Computed values

M06-SX run on tetragonal CdNbPt2 [P4/mmm, No. 123] finished: mean atomic volume = 17 Å^3/atom
HISS run on tetragonal MgRh2NiC [P4/mmm, No. 123] finished: mean atomic volume = 12 Å^3/atom
AM05 run on CaNi2GaSi [I4mm] finished: mean atomic volume = 16 Å^3/atom
DFT-HSE06 run on triclinic Mg2AsP7 [P1, No. 1], biaxially strained by -2% in the (001) plane finished: mean atomic volume = 20 Å^3/atom
rVV10 run on rhombohedral Si5Ge3Sn2 [R3m, No. 160], at 1 GPa finished: mean atomic volume = 24 Å^3/atom
DFT-PBEsol run on tetragonal BaMnRhP2 [I-4m2, No. 119] finished: mean atomic volume = 19 Å^3/atom
PET-OMat-S (machine-learned potential) run on CaInVF6 [P312] finished: mean atomic volume = 19 Å^3/atom
HISS run on tetragonal CaTiPt2Ga [I-4m2, No. 119] finished: mean atomic volume = 19 Å^3/atom